First-principles data

Si: silicon with 2 Cu and 1 Si added, structure a84162 by our DFT code (PBEsol) -> total energy change from the initial state -1.17 eV
CuAlO2, doped with 10^20.3 cm⁻³ Mg and 10^16 cm⁻³ Ag, grown at 1100 °C with anion share 1 and copper share 0.9 by our DFT code (r2SCAN) (remark: in holes, at the solubility limit) -> log₁₀(doping limit/cm⁻³) 20.69
hexagonal Tm₃Ni₂In₄ (P6̄2m) by r2SCAN -> V/N 21.3 Å^3/atom
rhombohedral Ir₃Se₈ (R3̄) by r2SCAN -> E_form -0.35 eV atom⁻¹
rhombohedral cupric selenide (R3̄m), (011̄8)-oriented surface by r2SCAN -> E_surf 0.16 J/m²
monoclinic lithium bismuthate (C2/m) by r2SCAN with spin-orbit coupling -> spin splitting at the top of the valence band with the r2SCAN meta-GGA 0.000 meV, r2SCAN Rashba coefficient αR at the valence band maximum 0.00 eV Å, r²SCAN spin-splitting energy ΔE at the CBM 0.000 meV, r2SCAN Rashba coefficient αR at the CBM 0.00 eV Å, valley splitting at the valence band maximum (r2SCAN) 0.000 meV
4H-SiC grown at T = 1900 °C with anion share 1 and doped with Al to 10^19.25 cm^-3 by VASP (PBEsol) -> log10 p (cm^-3) 18.49, acceptor ionization energy 0.160 eV, log₁₀ of the solubility C_sol in cm⁻³ 20.43, supersaturation Δμ -0.931 eV
monoclinic Bi₂Pd₂Pt₇Te₆ (Cm) by r2SCAN+rVV10 -> total magnetic moment per atom 0.00 μB/atom
1L-MoS₂ after addition of 1 C and removal of 2 S (structure no. 015127) by our DFT code (PBEsol) -> total energy change from the initial state -1.07 eV
orthorhombic K₃ScAs₂ (Ibam), (110)-oriented surface by r2SCAN+rVV10 -> E_surf 0.42 J/m²
tetragonal NpCu₂Si₂ (I4/mmm) by r2SCAN -> V/N 15.9 Å^3/atom
tetragonal Ba₂TeF₂ (I4/mmm) by r2SCAN+rVV10 -> E_form -3.40 eV atom⁻¹
Pd(100) surface at 450 K under an incident Pd flux of 0.2 ML/s by VASP (PBE) -> activation energy for terrace diffusion 0.737 eV, log10 of the number of islands per cm² 12.50, share of the seed surface remaining bare after 1 ML of growth 30.2 %, atoms incorporated in the seed via site exchange 0.0 %
tetragonal Ti₅AlSb₂ (I4/mcm), (101)-oriented surface by r2SCAN -> work function 3.86 eV
HO–Si–Si–CN dimers by VASP (PBE, half hole) -> ΔBE(Si 2p, right atom) 0.67 eV
NiSn2 (Fm-3m) by r2SCAN+rVV10 -> theoretical density 8.27 g/cm³, crystal binding energy relative to isolated atoms 4.11 eV atom⁻¹, D(EF) 0.36 per eV per atom
H in Rh with 25 ppm Ir at 150 °C and −1 GPa by PBE (remark: positive pressure is hydrostatic tension) -> Em 0.488 eV, E_bind (trap) -0.0127 eV
orthorhombic YSnSbO₆ (Pna2₁) by HSE06 -> calculated E_gap 4.23 eV
tetragonal Ba₄ZnN₃F (I4mm) by r2SCAN+rVV10 -> V/N 22.1 Å^3/atom
Ge, doped with 10^20.16 cm⁻³ Ga, grown at 900 °C by VASP (PBEsol with hybrid band edges) -> log10 p (cm^-3) 20.16, acceptor ionization energy 0.00817 eV, supersaturation Δμ -0.370 eV
cubic antiperovskite Ca₃SbN by r2SCAN -> E_form -1.30 eV atom⁻¹
tetragonal TbErH₄ (P4/mmm) by r2SCAN -> E_form -0.80 eV atom⁻¹
Pr2YPt2 (C2/m) by r2SCAN -> theoretical density 9.47 g/cm³, E_hull (compound itself excluded from the hull) 33 meV/atom, D(EF) 0.74 per eV per atom
orthorhombic Cu₂SiO₃ (Cmc2₁) by the study of doping limits (r2SCAN, against HSE06's band edges) -> p-type Fermi-level pinning energy above the valence-band maximum -0.53 eV, n-type dopability limit below the conduction-band minimum (CBM) 1.60 eV